DFT results

According to PBEsol, In$_{3}$GaS$_{6}$ (P1) has a directionally averaged hole effective mass (harmonic mean) of 0.642 mₑ and a median ħω of optical transitions of 5.292 eV.
According to LDA, gamma-H$_{4}$NBr has a directionally averaged hole effective mass (harmonic mean) of 1.520 mₑ.
At the r²SCAN level, KLiMgO$_{2}$ (C2/m) (remark: doubtful) shows a directionally averaged hole effective mass (harmonic mean) of 2.875 mₑ.
At the PBEsol level, Ba$_{2}$AuP (R-3m) (remark: doubtful) shows a directionally averaged hole effective mass (harmonic mean) of 1.846 mₑ.